ordered CdSe0.8Te0.2 (space group I-4, #82) | PET-OMat-S (machine-learned potential) | min. optical phonon freq. at Γ (imag. as negative): 43.67 cm^-1
Hf2Se6Ta, neutral antisite Ta on the Hf sublattice in a sheet, 36-atom cell | r²SCAN | workfunction: 5.1 eV